Simulation summary

ordered HfSe0.75S0.25Te (Cm) / MS1 (remark: doubtful: it includes the strain energy of another functional's geometry) / E_mix (ref. HfSTe and HfSeTe, both P2/m): 0.107 meV/atom
ordered HfSe0.5S0.5Te (C2/m) / MS1 (remark: doubtful: it includes the strain energy of another functional's geometry) / E_mix (ref. HfSTe and HfSeTe, both P2/m): 1.394 meV/atom